DFT results

| compound | symmetry | case | method | remark | result | experimental value |
|---|---|---|---|---|---|---|
| Ga2NbMg | No. 123 | - | MACE-MPA-0 (machine-learned potential) | - | GH 48.75 GPa; aggregate Young's modulus Y (VRH) 125.5 GPa; elastic tensor component C11 131.7 GPa; elastic tensor component C12 64.10 GPa; elastic tensor component C13 85.75 GPa; elastic tensor component C33 171.6 GPa | - |
| Li4RbCsAsP | No. 25 | - | rSCAN | - | electron band mass 0.28 m_0 | - |
| alpha′-InAg3 | No. 221 | - | GGA-PBEsol | without LO-TO splitting | highest-frequency Γ mode without LO–TO splitting 157 cm-1 | - |
| TiZn2GeO6 | No. 146 | - | rigid-ion Morse (force field) | - | volume per atom 9.8 Å^3/atom | - |
| AuRb3I2 | No. 139 | - | GGA-PBEsol | - | bulk elastic modulus 11 GPa | - |
| Sn3Si4C3 | Cm | - | r²SCAN | - | a 20.27 Å; cell length b 3.291 Å; c 5.077 Å; theoretical density 5.093 g/cm³; mean distance to the closest neighbouring atom 2.083 Å; β angle of the conventional unit cell 103.8 degrees | - |
| wurtzite MgTe | P63mc | at 1 GPa | GLLB-SC | - | calculated minimum direct band gap 4.665 eV | MgTe (β, wurtzite, P63mc) at ambient pressure: band gap = 3.49 eV (direct) |
| PtNb4 | No. 166 | - | r2SCAN+SOC | - | electronic density of states near the Fermi level (within about 0.2 eV) 0.997 states/eV per atom | - |
| PdTa2 | No. 129 | 2 GPa | r²SCAN | without LO-TO splitting | highest-frequency Γ mode without LO–TO splitting 194 cm-1 | - |
| SnNaKF6 | No. 149 | fixed KNaTiF6 cell | r²SCAN | - | mean distance to the closest neighbouring atom 2.073 Å; Sn-site bond length averaged over the 6 nearest neighbours 1.972 Å | - |
| AgLuSSe | No. 166 | - | r2SCANh | - | calculated E_gap 2.37 eV | - |
| Cs3RbCu2AsP | Pm | - | GGA-PBEsol | - | volume per atom 31.5 Å^3/atom | - |